Simulation summary

Compound  Space group  Case  Functional  Result
Sc2InGaO6  #146  -1% strain applied along the [0001] axis  PBEsol  mean lateral strain ε_lat 0.259 %
In2SeS  #8  Cm atomic arrangement with 39% mixed pairs  PBE+D3(BJ)  mean atomic volume 27.8 Å³/atom